Simulation summary

Sn substituting for In, with H added, near the a-HfO2/a-In3GaZn2O8 interface, 1.5 Å into the amorphous In3GaZn2O8 from interface 1 by TASK (remark: one site in one model; a metastable level in HSE06; the same calculation in HSE06 missed its lab check) -> ε(+1/0) − E_VBM, a-In3GaZn2O8 1.57 eV
H interstitial near the amorphous Al2O3/amorphous In3GaZn2O8 interface, 5.3 Å into the amorphous In3GaZn2O8 from interface 1, bonded to 1 O at charge +1, bonded to 1 In + 1 Zn at charge -1 by DFT-HSE06 (remark: one site in one model; one charge is only metastable; this method missed its lab check) -> ε(+1/-1) − E_VBM, a-In3GaZn2O8 3.51 eV, (+1/-1) charge transition level below the CBM of amorphous In3GaZn2O8 -1.25 eV, ε(+1/-1) − E_VBM, a-Al2O3 3.37 eV, (+1/-1) charge transition level below the CBM of amorphous Al2O3 2.06 eV